{"compound": "TiNbMoAl2", "space_group": "P-1", "method": "r2SCAN", "computed band gap E_g [eV]": 0.00}